First-principles data

HISS gives an intact Ga–O bond close to the Al₂SiO₅/GaN(0001) interface (0.1 Å into the amorphous Al2SiO5 from interface 1, the Ga face, (0001), of GaN against Al2SiO5, total charge 0, reaction: Ga-O + H2 → Ga-H + H-O) (remark: one path at one site in one model; the products have a lower arrangement; not checked against measurements) a FS energy referenced to the separated reactants, neutral site and gas-phase H₂ of 1.69 eV.